[r2SCAN] Ge6Ir7Ti4 (#229): volume per atom = 15.2 Å^3/atom
[r2SCAN] BiGdO3 (#148): net spin moment = 0.00 Bohr magnetons per atom
[r2SCAN] CaPaSb2 (#166): average energy of a set of vacancies = 2.64 eV
[r²SCAN+U] NaO28STi7V7 (#1): bulk modulus B0 = 113 GPa
[r2SCAN] Mg5O9Zn4 (#36): shear modulus of elasticity = 47 GPa, E-modulus = 126 GPa
[r2SCAN] NNd5Se4 (#11), (211)-oriented surface (remark: on (211), with the saddle 0.34 eV below the gas): NH3 dissociation barrier starting from the gas-phase molecule at the r2SCAN level = 0.00 eV
[r2SCAN] Cu3Cd2Ga (R-3m): ΔHf = -0.08 eV per atom
[r²SCAN+rVV10] CsFMg6N4Na2P6Th4 (#139): shear modulus of elasticity = 33 GPa, E-modulus = 85 GPa
[HSE06] AgLiSiTe3 (#9): computed Eg = 1.83 eV
[r²SCAN+rVV10] CsIn4Na3Te8 (#124): net spin moment = 0.00 Bohr magnetons per atom
[r2SCAN] Mn4Ni4O24TaTi7 (#146): volume per atom = 10.5 Å^3/atom
[r2SCAN] Ta18W12TlIn5 (Pmm2) (remark: with most of the surface rearranged): elongation of the equilibrium crystal habit = 1, Wulff shape flatness = 12.88, percentage of total facet area from the dominant form in the equilibrium morphology = 87 %, weighted surface energy γ̄ (Wulff shape) = 0.46 J m-2